Computed values

Task: estimate the r2SCAN result for P42/nmc tetragonal HfO2, Bi on 6.25% of cation sites, compensating O vacancies on 1.56% of O sites (cell and ions relaxed to zero stress, single Hf30Bi2O63 SQS cell) (remark: not checked against measurements; the tetragonal cell is distorted, and is tetragonal only on average).
Answer: calculated band gap (counting any defect levels) 3.86 eV

Q: What does HSE06 on r2SCAN+rVV10 geometries give for ZrO2:Ti (Pca2₁, Ti on 6.25% of cation sites) (film orientation (001), biaxial strain +2%, one Zr30Ti2O64 SQS, switching path: uniform, polar ↔ spacer layer swap)?
A: The calculated band gap (at the transition state) is 4.79 eV.

Q: What does HSE06 on r2SCAN+rVV10 geometries give for Pca2₁ ZrO2 with Y on 6.25% and Ta on 6.25% of the cation sites (stress-free, one Zr28Y2Ta2O64 SQS, homogeneous ferroelectric reversal along the tetragonal-mediated path)?
A: The calculated band gap (at the transition state) is 5.44 eV.

Q: What does HSE06 on r2SCAN+rVV10 geometries give for the 180° domain wall on (10-10) in R3c LiTaO3 (the X wall, at -2% biaxial strain across the polar axis) (remark: not checked against measurements)?
A: The calculated band gap (of a single domain, on the supercell's k-mesh) is 5.49 eV, the calculated band gap (with the walls, on the supercell's k-mesh) is 5.06 eV, the valence band edge relative to a single domain's is 0.06 eV and the conduction band edge relative to a single domain's is -0.37 eV.

Q: What does HSE06 on r2SCAN+rVV10 geometries give for Hf0.5Zr0.5O2 with the monoclinic P21/c structure, Er acceptors on 6.25% of the cation sublattice, O-site vacancies (1.56%) providing charge compensation (in-plane lattice fixed to the polar phase's (001) plane at 0% biaxial strain, most stable orientation of this phase, one Hf15Zr15Er2O63 special quasirandom structure) (remark: not checked against measurements; 4f levels left out)?
A: The calculated band gap (counting any defect levels) is 5.27 eV.

Task: estimate the HSE06 on r2SCAN+rVV10 geometries result for ZrO2 with the monoclinic P21/c structure, Sc acceptors on 6.25% of the cation sublattice, O-site vacancies (1.56%) providing charge compensation (in-plane lattice fixed to the polar phase's (111) plane at +2% biaxial strain, most stable orientation of this phase, one Zr30Sc2O63 special quasirandom structure) (remark: not checked against measurements).
Answer: calculated band gap (counting any defect levels) 5.01 eV

Task: estimate the optB86b-vdW result for a bilayer of H-WSTe (Te-W-S from the bottom) on WSe2 in AbA BaB stacking (sites lettered from the bottom, anions in capitals, strained to a common lattice) (remark: not checked against measurements).
Answer: calculated band gap 0.90 eV

Task: estimate the DD-PBE0 on r2SCAN+rVV10 geometries result for Ruddlesden-Popper Sr4Ti3O10 ((001) film at +2% biaxial strain, space group Aea2) (remark: not checked against measurements).
Answer: calculated band gap 3.73 eV

Task: estimate the HSE06 on r2SCAN+rVV10 geometries result for Pca2₁ Hf0.5Zr0.5O2 with 6.25% La on cation sites, compensated by vacancies on 1.56% of O sites ((001) growth plane, +1% biaxial strain, disorder represented by a single quasi-random Hf15Zr15La2O63 supercell) (remark: not checked against measurements).
Answer: calculated band gap (counting any defect levels) 4.96 eV

Task: estimate the HSE06 result for La-doped t-ZrO2 (P42/nmc, 6.25% cation substitution, 1.56% of O sites vacant for charge compensation, dopants filling successive cation planes normal to the polar-phase c axis) (supercell of Zr30La2O63, σij = 0 for all components) (remark: not checked against measurements).
Answer: calculated band gap (counting any defect levels) 5.59 eV

Task: estimate the HSE06 on r2SCAN+rVV10 geometries result for perovskite BaTiO3 with 7 Hf for Ti in 8 formula units (one quasi-random cell, stress-free, space group Pm-3m) (remark: not checked against measurements).
Answer: calculated band gap 4.42 eV

Q: What does HSE06 on r2SCAN+rVV10 geometries give for wurtzite AlN with In on 8.33% of the cation sites, with the dopants confined to every second basal plane (stress-free, Al44In4N48 cell, uniform polarization reversal through the layered hexagonal structure)?
A: The calculated band gap (at the transition state) is 4.04 eV.

Task: estimate the r2SCAN+rVV10 result for a bilayer of α-In2Se3 (fourfold side up) on α-In2Se3 (fourfold side down) in AbBcA BaCcB stacking (under a vertical pressure of 2 GPa, sites lettered from the bottom, anions in capitals) (remark: not checked against measurements; a layer's own planes slip at some shifts, so it may keep its form only by symmetry).
Answer: calculated band gap 0.88 eV

Q: What does PBEsol give for wurtzite AlN with Ga on 4.17% of the cation sites and Lu on 4.17% of the cation sites (stress-free, one quasi-random Al44Ga2Lu2N48 cell) (remark: the same calculation in HSE06 missed its lab check)?
A: The calculated band gap (counting any defect levels) is 3.84 eV.

Task: estimate the HSE06 on r2SCAN+rVV10 geometries result for HfO2:Si (Pca2₁, Si on 6.25% of cation sites) (in-plane lattice fixed to the polar phase's (111) plane at 0% biaxial strain, most stable orientation of this phase, one Hf30Si2O64 special quasirandom structure) (remark: not checked against measurements).
Answer: calculated band gap (counting any defect levels) 6.10 eV

Q: What does HSE06 on r2SCAN+rVV10 geometries give for tetragonal P42/nmc Hf0.5Zr0.5O2 with Ti substituting 12.5% of the cations (in-plane lattice fixed to the polar phase's (001) plane at 0% biaxial strain, most stable orientation of this phase, one Hf14Zr14Ti4O64 special quasirandom structure) (remark: not checked against measurements; the tetragonal cell is distorted, and is tetragonal only on average)?
A: The calculated band gap (counting any defect levels) is 5.02 eV.